First-principles data

We ran GGA-PBEsol on the (100) surface of D022 ZrAl3 (I4/mmm) (7.9 Å film) (remark: doubtful: it includes the strain energy of another functional's geometry) and found that its surface energy per unit area is 1.9 J/m2.